Calculated properties

Within r²SCAN+rVV10, BrCdHS (space group P6<sub>3</sub>mc) is found to have a calculated band gap of 3.01 eV.